Simulation summary

| compound | space group | functional | energy of mixing from Mg3HgTe4 and Mg3HgSe4 in the P-43m structure [meV/atom] |
|---|---|---|---|
| HgMg₃Se₂Te₂ | No. 35 | PBEsol+D3 | 12.84 |